free-standing Hf0.5Zr0.5O2 slab (parent phase: monoclinic P21/c, orientation: (-111), cation layers: 6), Hf and Zr in alternate planes, bare, doped with 2 Ga for Hf and 1 O vacancy per 44 Å² cell, dopants in the outermost cation layer by r²SCAN+rVV10 (remark: this method missed its lab check) => Ga segregation energy relative to the film centre, negative when favourable -0.831 eV per Ga
SiFI2* → SiI2* + F* step on ZrSi2(021) with Si termination and axes c < a < b by rev-vdW-DF2 => dTS(F-Si), breaking bond 2.16 angstrom, ν_imag of the transition state (magnitude, slab frozen) 78 cm^-1, net Bader charge on the adsorbate in the activated complex -0.86 e, zero-point energy correction to the forward activation energy -0.04 eV
gaseous PH2(SiMe3), name: (trimethylsilyl)phosphine by binary-encounter-Bethe (BEB) theory on G0W0 levels//ωB97X-D3(BJ) (remark: not checked against measurements) => total cross section for ionization by electron impact at 70 eV 18.0 Å², total cross section for ionization by electron impact at 100 eV 17.0 Å², total cross section for ionization by electron impact at 200 eV 12.8 Å², total cross section for ionization by electron impact at 500 eV 7.26 Å², total cross section for ionization by electron impact at 1000 eV 4.33 Å²
diamond-cubic Ge, S–Bi complex (SGe–BiGe), in its lowest form at each charge by r²SCAN => relaxation volume for q = -1, EF at the VBM 17.2 Å^3, relaxation volume for q = -1, EF at the CBM 9.7 Å^3, lowest (most negative or least positive) strain derivative of the formation energy among defect orientations, (001) biaxial tension, charge state -1, Fermi level at the valence band maximum -150 meV/%, biaxial strain coefficient of the defect formation energy ((001) plane, tensile positive), highest value over all orientations, charge state -1, Fermi energy at the valence-band edge -1 meV/%, dE_f/dε for uniaxial stress ∥ [110] (ε > 0 in tension, q = -1, EF = E_VBM, min. over orientations) -93 meV/%, max. dE_f/dε over orientations (uniaxial stress ∥ [110], tensile ε > 0, q = -1, EF = E_VBM) 18 meV/%
amorphous In-Ga-Zn oxide (In:Ga:Zn = 2:1:3), O atom (bonded to 4 Zn; 2.46 Å from the defect) at an O vacancy holding one H (charge -1; as H on metal; the missing O was bonded to 2 In and 2 Zn; nearest metals In at 1.4 Å, In at 2.3 Å, Zn at 2.4 Å, Zn at 3.1 Å and Zn at 3.1 Å) by r²SCAN (remark: such values missed their lab check; a learned potential made the glass; it may ionize in a larger cell; metals trap two of the electrons, and in HSE06 such forms are almost never as stable as charge +1) => electric quadrupole coupling constant C_Q of the O-17 nucleus 2.85 MHz, electric-field-gradient (EFG) asymmetry η 0.23
amorphous In-Ga-Zn-O (In:Ga:Zn = 2:1:2), Zn atom (bonded to 4 O; 2.39 Å from the defect) at an O vacancy holding two H (charge +2; as one H on metal and a hydroxyl; the missing O was bonded to 1 In, 1 Ga and 1 Zn; nearest metals Ga at 1.7 Å, In at 2.3 Å, Zn at 2.4 Å, In at 3.3 Å and Zn at 3.4 Å) by r²SCAN (remark: not checked against measurements; a learned potential made the glass; without the cell's charged background, about 0.2 eV higher per unit of positive charge; with the core hole its sign may differ) => Zn 1s XPS binding energy shift (initial-state approximation) referenced to the mean of all Zn sites in the defect-free film -0.22 eV, Zn 1s BE shift (initial state only, same atom, defective minus pristine) -0.11 eV
the transition state of the gas-phase addition OsO4 + HBr → OsO3(OH)Br, singlet path by ωB97X-D3(BJ) => length of the breaking H–Br bond 1.73 angstrom, Mayer bond order of the scissile hydrogen–bromine bond 0.49, forming Os–Br bond length 2.94 angstrom, Mayer bond order of the forming Os-Br bond 0.43, forming H–O bond length 1.18 angstrom, Mayer bond order of the forming H-O bond 0.48
clean TiN(100) slab, surface N atom (bonded to 5 Ti, and to W of the adsorbate; level with the adsorbate-free surface's top heavy atom) beside reacted WCl6 (split into Cl4W (on N and Ti) and 2 × Cl (on Ti)), coverage 0.86 per nm² by r²SCAN on r²SCAN+rVV10 geometries (remark: other products may be lower) => N Bader charge (ground state) -1.72 e, Bader atomic charge q(N) in the core-hole final state, hole charge counted -1.46 e
Si3H8* + F* → SiH3SiH2SiH2* + HF* on Si-terminated tetragonal WSi2(112) at a precoverage of 14.5 F/nm², 1.24 nm² cell by r²SCAN+rVV10//rev-vdW-DF2 (remark: the same calculation in rev-vdW-DF2 missed its lab check on clean surfaces' barriers; the layer has a lower arrangement that the search missed; the surface itself rearranges; the layer rearranges into a lower form than its reference; may include a further rebuilding of the surface) => ΔΔE_TS (covered − clean, each vs. gas phase) 1.37 eV
zinc-blende SiGe, Cu replacing Si (CuSi), an ordered alloy, net spin 0 μB at charge -1 and 1 μB at charge -2 by HISS (remark: the spin is unsure; such values missed their lab check) => relaxation energy in charge state -1, from the equilibrium geometry of charge state -2 0.10 eV, Huang–Rhys factor for lattice relaxation after the charge-state change -2 → -1, evaluated in charge state -1 5.9, accepting-mode phonon energy ħΩ for charge state -1, along the -1/-2 configuration coordinate 17 meV, relaxation energy in charge state -2, from the equilibrium geometry of charge state -1 0.10 eV, Huang–Rhys factor for lattice relaxation after the charge-state change -1 → -2, evaluated in charge state -2 5.9, accepting-mode phonon energy ħΩ for charge state -2, along the -1/-2 configuration coordinate 16 meV
MFM capacitor at 0 V (ferroelectric: tetragonal P4mm PbZr0.5Ti0.5O3 (001), both electrodes: Pd (001)), 16 cation planes thick, ending in (Zr,Ti)O2 below and PbO above, ordered alloy, fcc Pd strained to fit the film, single domain by TASK on r²SCAN+rVV10 geometries (remark: not checked against measurements; sensitive to the k-mesh; sensitive to spin; an interface reacted) => average electron barrier of the two contacts, poled up minus poled down 0.89 eV
densified a-SiO2, reaction Si-O + H2 → Si-H + H-O of one molecule with one Si-O bond, at one 1.65 Å bond picked for a low transition state, with the attacked Si bonded to 4 O, and the leaving O to 2 Si at an angle of 124° to the bond by transition-state theory on r²SCAN+rVV10 (remark: not checked against measurements; the glass is a bond-switching model; no tunnelling or back reaction) => log10 of the pre-exponential factor in s⁻¹ at 25 °C, including the zero-point contribution 12.8, log10 of the rate constant in s⁻¹ from the pre-reaction complex at 400 °C 1.6, log10(r/s⁻¹) for the per-bond rate r at 400 °C and an equilibrium gas pressure of 1 bar -7.3, log10 of the pre-exponential factor in s⁻¹ at 400 °C, including the zero-point contribution 12.5, log10 of the rate constant in s⁻¹ from the pre-reaction complex at 900 °C 6.0, log10(r/s⁻¹) for the per-bond rate r at 900 °C and an equilibrium gas pressure of 1 bar -1.3
amorphous oxide of In and Ga in the atomic ratio 1:2, O atom (bonded to 2 In and 1 Ga; 2.94 Å from the defect) at an O vacancy (charge 0; the missing O was bonded to 1 In and 2 Ga; nearest metals Ga at 1.2 Å, In at 2.2 Å, Ga at 2.6 Å, Ga at 2.8 Å and Ga at 3.5 Å) by LAK on r²SCAN geometries (remark: such values missed their lab check; a learned potential made the glass; the sign means little, as η is near 1) => electric quadrupole coupling constant C_Q of the O-17 nucleus -4.63 MHz
a shorted capacitor of wurtzite Al0.67Sc0.33N (0001) between Mo(110) electrodes, 8 cation planes thick, ordered alloy with zigzag chains of the rarer cation, at +2% biaxial strain, bcc Mo strained to fit the film, abrupt single-domain model, at the interface that the polarization points toward by r²SCAN+rVV10 (remark: not checked against measurements; the electrode is strained by up to 5.7%) => number of contacts per unit area between film N and electrode Mo atoms 1.2 per nm², minimum d(N–Mo) across the interface (film N, electrode Mo) 2.59 angstrom, avg. contact length, film N to electrode Mo 2.59 angstrom, number of contacts per unit area between film Al and electrode Mo atoms 18.5 per nm², minimum d(Al–Mo) across the interface (film Al, electrode Mo) 2.73 angstrom, avg. contact length, film Al to electrode Mo 2.96 angstrom
amorphous ZrF4 model, reaction Zr* + PMe3(g) → Zr(PMe3)* at a top Zr atom (originally bonded to 6 F), 1.39 nm² cell by ωB97M-V//r²SCAN+rVV10 (remark: not checked against measurements; one site of one small amorphous model) => ΔE_rxn for the ligand-uptake step -1.42 eV
Ru solute at the fcc Cu Σ7 (321)[-111] STGB, substituting for Cu, 4.18 solute atoms per nm² by PBEsol + Landauer transport (remark: the same calculation in r2SCAN missed its lab check on pure metals' clean boundaries; what a magnetic solute adds depends strongly on the functional; the functionals differ on the solute's moment; may not be converged; its magnetic state is unsure) => additional specific resistance due to the solute 0.594 fΩ m², resistance–area product (RA) 0.749 fΩ m², mean electron reflection probability 46.2 %, areal Landauer conductance 0.6164 ×10¹⁵ S/m²
reactant complex of the gas-phase abstraction Cu(iPr-amd) + NH2 → Cu(CH3CH(CH3)NC(CH2)NCH(CH3)CH3) + NH3, doublet; iPr-amd: N,N'-diisopropylacetamidinate by ωB97M-V//ωB97X-D3(BJ) (remark: not checked against measurements) => H_rel (298 K, separated reactants as zero) -230.8 kJ/mol
amorphous In-Ga-Zn-O (In:Ga:Zn = 1:4:1), O atom (bonded to 2 Ga and 1 Zn at 1.86 to 2.03 Å), defect-free, quenched sample 6 by r²SCAN (remark: such values missed their lab check; a learned potential made the glass; the sign means little, as η is near 1) => electric quadrupole coupling constant C_Q of the O-17 nucleus -5.34 MHz, electric-field-gradient (EFG) asymmetry η 0.93
4H-SiC [P6_3mc], H–vacancy complex (H(i)–V(Si)), on the hexagonal site of Si, net spin 1 μB at charge 0 and 2 μB at charge -1 by HSE (remark: may be a broken-symmetry spin state; the spin is unsure) => (0/-1) level relative to the valence band maximum 1.45 eV, (0/-1) level's depth below the conduction band minimum 1.69 eV
aminated m-HfO2(001) with 3.8 bridging NH2/nm² and 3.8 bridging OH/nm², Mo atom (bonded to 2 O and 2 Cl, and to O of the surface) of intact adsorbed MoO2Cl2, coverage 0.95 per nm² by r²SCAN+rVV10 (remark: the surface is metastable, as it has a lower form) => shortest Mo–O bond length 1.68 angstrom, longest Mo–O bond length 1.71 angstrom, shortest Mo–Cl bond length 2.29 angstrom, longest Mo–Cl bond length 2.63 angstrom, Mo–O bond length to the surface 1.98 angstrom, vertical distance above the highest heavy atom of the adsorbate-free surface 1.5 angstrom
amorphous In-Ga-Zn-O (In:Ga:Zn = 2:3:1), O atom (bonded to 1 In, 1 Ga and 1 Zn; 3.75 Å from the defect) at an O vacancy holding two H (charge +2; as one H on metal and a hydroxyl; the missing O was bonded to 1 In and 2 Ga; nearest metals Ga at 1.9 Å, In at 2.1 Å, Ga at 2.5 Å, In at 3.1 Å and Ga at 3.5 Å) by HSE06 on r²SCAN geometries (remark: such values missed their lab check; a learned potential made the glass; the sign means little, as η is near 1) => electric quadrupole coupling constant C_Q of the O-17 nucleus 4.14 MHz
rs-Zn0.67Mg0.33O with 2.08% Si and 2.08% charge-compensating vacancies on the cation sites, stress-free, one quasi-random Zn30Mg16SiO48 cell by r²SCAN+rVV10 => volume/cation 18.87 Å^3
cubic CdTe, vacancy–As complex (VCd–AsTe), in its lowest form at each charge by HSE (remark: not checked against measurements) => relaxation volume for q = -2, EF at the VBM -29.9 Å^3, relaxation volume for q = -2, EF at the CBM -57.4 Å^3, slope of defect formation energy vs. (001) biaxial tensile strain, charge state -2, Fermi level at VBM 52 meV/%, dE_f/dε for uniaxial stress ∥ [110] (ε > 0 in tension, q = -2, EF = E_VBM, min. over orientations) 22 meV/%, max. dE_f/dε over orientations (uniaxial stress ∥ [110], tensile ε > 0, q = -2, EF = E_VBM) 29 meV/%
Ga2O3 with an amorphous structure, O atom (bonded to 3 Ga; 3.06 Å from the defect) at an O vacancy (charge 0; the missing O was bonded to 3 Ga; nearest metals Ga at 1.7 Å, Ga at 1.7 Å, Ga at 2.1 Å, Ga at 3.1 Å and Ga at 3.2 Å) by HSE06 on r²SCAN geometries (remark: such values missed their lab check; a learned potential made the glass) => electric quadrupole coupling constant C_Q of the O-17 nucleus 6.53 MHz